First-principles data

formula & case & method & remark & plane-resolved DOS at E = E$_{F}$ in cation plane no. 7 [per eV per cation] & plane-resolved DOS at E = E$_{F}$ in cation plane no. 8 [per eV per cation] \\
\hline
short-circuited TiN(111)/Hf$_{0.5}$Zr$_{0.5}$O$_{2}$(001)/TiN(111) capacitor with a polar Pca2_1 film and Ti-terminated electrodes & 8 cation planes thick, ordered alloy, rock-salt TiN strained to fit the film, abrupt single-domain model, polarization counted from cubic fluorite, with 1/2 N added for each outermost cation at its top interface, polarized away from the top interface, planes counted from the interface that the polarization points away from & r2SCAN+rVV10 & not checked against measurements; the film became distorted at an interface & 0.054 & 0.34 \\
Pt(111)/wz-Al$_{0.67}$Sc$_{0.33}$N(0001)/Pt(111) heterostructure under short-circuit conditions & 8 cation planes thick, ordered alloy with zigzag chains of the rarer cation, fcc Pt strained to fit the film, abrupt single-domain model, with 1/3 H added for each outermost cation at its top interface, polarized away from the top interface, planes counted from the interface that the polarization points away from & r2SCAN+rVV10 & not checked against measurements & 0.0097 & 0.017 \\